Simulation summary

According to DFT-PBE, a neutral Cd-on-Li antisite defect (site 2 of 4) in In2CdPdLi4 in No. 160 (32-site supercell) has a density of states within about 0.4 eV of the Fermi energy of 0.333 states/eV per atom.

At the r²SCAN+D3(BJ) level, CsNaSe in F-43m shows a highest Gamma-point phonon wavenumber of the calculated cell of 122.3 1/cm.

According to DFT (r2SCAN), a slab model of the (100) surface of CuAl (thickness ~11 Å, Ti replacing the outermost Al atoms) (remark: doubtful) has a work function of 3.99 eV.

At the DFT-PBE level, the (001) surface plane of Co2C in No. 58 (slab thickness = 7.1 Å) shows a work function of 5.14 eV.